DFT results

compound & space group & case & theory & remark & result \\
\hline
bare Co(0001) & - & C atom (in C2H5; bonded to 3 H and C, and to Co of the surface) of reacted AlEt3 (split into C4H10Al (on Co) and C2H5 (on Co)), coverage 1.19 per nm² & r2SCAN+rVV10 & other products may be lower & shortest bond length C-H 1.09 Å; longest bond length C-H 1.13 Å; bond length C-C 1.53 Å; bond length C-Co (to the surface) 2.36 Å; height above the adsorbate-free surface's top heavy atom 2.5 Å \\
cubic boron arsenide & - & P_As center, neutral, defect concentration 1 × 10²⁰ cm⁻³ & r2SCAN + T-matrix and Boltzmann transport & this method missed its lab check & lattice thermal conductivity at 200 K 356 W/(m K); lattice thermal conductivity at 400 K 218 W/(m K); lattice thermal conductivity at 600 K 166 W/(m K) \\
α-quartz silica & - & Sb_Si center, charge 0, spin 1/2, about C1 symmetry, nucleus: Si with 4 O at 1.61 to 1.62 Å, 3.34 Å from the atom with the most spin & HSE06 & - & net spin on the atom (in its Voronoi cell) 0.003 electrons; net s spin on the atom (in its PAW sphere) 0.002 electrons; net p spin on the atom (in its PAW sphere) 0.002 electrons; net d spin on the atom (in its PAW sphere) 0.001 electrons \\
Si + La system (two neutral atoms in free space) & - & head-on approach along the lowest potential curve found, at the stated c.m. energy & scalar-relativistic PBE0 & not checked against measurements & distance of closest approach (at 1 eV) 1.884 Å; distance of closest approach (at 3 eV) 1.801 Å; distance of closest approach (at 10 eV) 1.626 Å; distance of closest approach (at 30 eV) 1.401 Å; distance of closest approach (at 100 eV) 1.106 Å; distance of closest approach (at 300 eV) 0.809 Å \\
a-GaZnO (Ga:Zn = 2:1) & - & Ga atom (neighbours O at 1.84, 1.85, 1.85 and 1.90 Å; nearest metal Ga at 3.03 Å; 4.43 Å from the defect) at an O vacancy (charge +1; the missing O was bonded to 3 Ga; nearest metals Ga at 1.5 Å, Ga at 2.0 Å, Ga at 2.9 Å, Zn at 3.4 Å and Ga at 3.5 Å) & LAK on r2SCAN geometries & not checked against measurements; a learned potential made the glass; the isotropic part lacks core polarization; this form is never the stable one in HSE06 & isotropic ⁶⁹Ga hyperfine coupling 44.8 MHz; principal ⁶⁹Ga hyperfine value (smallest in size) 41.1 MHz; principal ⁶⁹Ga hyperfine value (middle in size) 41.6 MHz; principal ⁶⁹Ga hyperfine value (largest in size) 51.6 MHz \\
MFM capacitor at V = 0 (film: Pca21 Hf₀.₅Zr₀.₅O₂ (001), both electrodes: TiC (111) with C termination) & - & 8 cation planes thick, ordered alloy, rock-salt TiC strained to fit the film, single domain, polarization counted from cubic fluorite & RPBE on r2SCAN+rVV10 geometries & the same calculation in HSE06 missed its lab check; an electrode reconstructed; an interface reacted & electron barrier (interface that the polarization points away from) 1.81 eV; electron barrier (interface that the polarization points toward) 2.02 eV; hole barrier (interface that the polarization points away from) 2.40 eV; hole barrier (interface that the polarization points toward) 2.18 eV \\
bare Ru(0001) & - & reaction BuCCH → C6H9* + H* (by C-H scission; BuCCH = 1-hexyne), 1.01 nm² cell & optB88-vdW//r2SCAN+rVV10 & r2SCAN+rVV10 missed its lab check on barriers & activation barrier (from the adsorbed state) 0.69 eV; transition-state energy (relative to the separated reactants) -2.50 eV \\
amorphous Ga₂O₃ & - & Ga atom (neighbours O at 1.84, 1.89, 1.91 and 1.94 Å; nearest metal Ga at 2.72 Å; 1.71 Å from the defect) at an O vacancy (charge +1; the missing O was bonded to 3 Ga; nearest metals Ga at 1.7 Å, Ga at 1.7 Å, Ga at 2.5 Å, Ga at 3.1 Å and Ga at 3.1 Å) & r²SCAN & a learned potential made the glass; this form is never the stable one in HSE06 & net s spin on the atom (in its PAW sphere) 0.042 electrons; net p spin on the atom (in its PAW sphere) 0.048 electrons; net d spin on the atom (in its PAW sphere) 0.018 electrons \\
pristine rhodium (111) substrate & - & surface Rh atom (bonded to 9 Rh, and to Cl of the adsorbate; level with the adsorbate-free surface's top heavy atom; one of 4 alike) beside reacted NbCl5 (split into Cl4Nb (on Rh) and Cl (on Rh)), θ = 1.01 nm⁻² & RPBE ΔSCF on r2SCAN+rVV10 geometries & its lab check passed, but had no case like this; other products may be lower & core-level Rh 3d5/2 binding energy (from the Fermi level, calibrated to one measured line) 306.90 eV; core-level Rh 3d5/2 binding-energy shift (relative to the substrate's own line) -0.32 eV \\
gas-phase reaction Be(OEt)2 → Be(OEt) + OEt & - & - & a collision-limit estimate on CCSD(T)//PBE0-D3(BJ) & not checked against measurements & log10 of an upper bound on the high-pressure rate constant in s⁻¹ (200 °C) -37.5; log10 of an upper bound on the high-pressure rate constant in s⁻¹ (300 °C) -27.5; log10 of an upper bound on the high-pressure rate constant in s⁻¹ (400 °C) -20.5 \\
C & Fd-3m & vacancy of C, in its lowest form at each charge & r²SCAN & the spin is unsure & lowest principal value of the elastic dipole (positive if it expands the crystal) (charge 0) -3.4 eV; middle principal value of the elastic dipole (positive if it expands the crystal) (charge 0) 5.2 eV; highest principal value of the elastic dipole (positive if it expands the crystal) (charge 0) 5.2 eV \\
reaction IrCl(CO)3(g) + 1/4 [AlH(CH3)2]2(g) → Ir(s) + 1/2 Al(CH3)Cl2(g) + 3 CO(g) + 1/2 CH4(g) & - & - & rev-vdW-DF2 & this method missed its lab check, putting depositions too far uphill & electronic reaction energy 0.66 eV; reaction free energy with each gas at 1 bar (200 °C) -1.23 eV; reaction free energy with each gas at 1 bar (300 °C) -1.60 eV; reaction free energy with each gas at 1 bar (400 °C) -1.96 eV \\